Ta5TiGa2C2 (space group Amm2) by r²SCAN -> volume 14.5 Å3/atom
Ba2RhPdSn4 (space group Amm2), at a pressure of 6 GPa by PET-OMat-S (machine-learned potential) -> volume 25.2 Å3/atom